DFT results

At the r2SCAN+D3(BJ) level, Al3Ga5Se8 [P3m1, No. 156] (-1% biaxial strain in the (0001) plane) shows an average electron effective mass of 0.59 m₀.

According to PET-OMat-S (machine-learned potential), NiPd5Te6 [P-3m1, No. 164] has an atomic volume of 21.4 Å³/atom.

According to DFT-PBE, CuAu-ordered AlGaN2 [P-4m2] (remark: without LO-TO splitting) has an ω_max(Γ) of 671 cm^-1.

At the DFT-PBEsol level, ScCu3Se3 [R-3] (at 15 GPa) shows an average electron effective mass of 0.62 m₀.

According to DFT-PBEsol, WNbKO6 [Imma, No. 74] has a ΔEf of -2.44 eV/atom.

According to PET-OMat-S (machine-learned potential), Ta2ZrN3 [C2/m, No. 12] (+1.5% uniaxial strain along [001]) has a strain energy of 1.272 meV atom⁻¹ and a uniaxial stress σ (positive in tension) of 2.430 GPa.

According to PET-OMat-S (machine-learned potential), Zr4HfC2N3 [R-3m, No. 166] (+1.2% uniaxial strain along [0001]) has a strain energy of 1.887 meV atom⁻¹ and a uniaxial stress σ (positive in tension) of 4.019 GPa.

At the MACE-MPA-0 (machine-learned potential) level, MoW2O9 [P-3m1, No. 164] shows an atomic volume of 14.4 Å³/atom.

According to DFT (LDA), CdSiSeTe2 [R3m, No. 160] (-2.4% biaxial strain in the (0001) plane) has an atomic volume of 24.3 Å³/atom.

According to DFT-HSE06, Pb2ZrTiO6 [Pmm2] has a theoretical bandgap of 3.68 eV.

According to DFT (LDA), Zr3In2Ga3 [P-6m2] has a theoretical bandgap of 0.00 eV.

According to LAK, fluorite SiO2 (remark: doubtful: it includes the strain energy of another functional's geometry) has a ΔE (vs. P213 phase) of 1458 meV atom⁻¹.

According to SevenNet-l3i5 (machine-learned potential), Ag3Bi2SbSe6 [P-3m1] has a Hill shear modulus of 15.25 GPa, a polycrystalline Young's modulus (Hill) of 41.95 GPa, an elastic modulus C11 of 82.88 GPa, an elastic modulus C12 of 48.37 GPa, an elastic modulus C13 of 45.53 GPa and an elastic modulus C33 of 64.34 GPa.

At the DFT-PBEsol level, TaScO4 [Pc, No. 7] shows an atomic volume of 10.7 Å³/atom.

According to DFT-r2SCAN, beta-CrPO4 (+3% biaxial strain in the (001) plane) (remark: not the ground state) has a longest P–X distance (X = first-shell neighbor) of 1.593 Å and a strain component in the direction normal to (001) of -2.290 %.

At the DFT-PBEsol level, CuAu-I ordered GaInAs2 (at 1.5 GPa) shows a lowest zone-center optical phonon frequency (negative if imaginary) of 52.50 cm^-1.

At the PET-OMAD-S (machine-learned potential) level, Sn3SeTe2 [P-3m1, No. 164] (+1.2% biaxial strain in the (0001) plane) shows a strain energy of 1.183 meV atom⁻¹ and an average in-plane normal stress (+ tensile, − compressive) of 0.541 GPa.

According to PBEsol+D3, famatinite-type AlGa3As4 (remark: without LO-TO splitting) has an ω_max(Γ) of 366 cm^-1.

According to DFT-PBE, Pb2Cu5Ag [Amm2, No. 38] has an atomic volume of 17.0 Å³/atom.

At the MACE-MPA-0 (machine-learned potential) level, NiPt3GeSi3 [Pm, No. 6] shows a bulk elastic modulus of 166 GPa.

At the DFT-PBEsol level, Al4PSbAs2 [I-4, No. 82] (+0.8% biaxial strain in the (110) plane) shows an atomic volume of 24.0 Å³/atom.

At the PET-MAD-S 1.6 (machine-learned potential) level, SnGe4Si7 [Cm, No. 8] shows a θD from elastic constants of 406.0 K.

At the PET-OMAD-S (machine-learned potential) level, MoWTaN3 [P3m1, No. 156] shows an elastic modulus C44 of 122.2 GPa, a Poisson's ratio (Voigt–Reuss–Hill average) of 0.309, a polycrystalline longitudinal elastic wave velocity vl of 6.255 km/s, a transverse wave speed cT in a polycrystalline solid of 3.289 km/s and a θD from elastic constants of 504.6 K.

According to PET-OMat-S (machine-learned potential), CoFeB2 [Pmc21, No. 26] (-3.6% biaxial strain in the (001) plane) has a strain energy of 31.27 meV atom⁻¹ and an average in-plane normal stress (+ tensile, − compressive) of -18.22 GPa.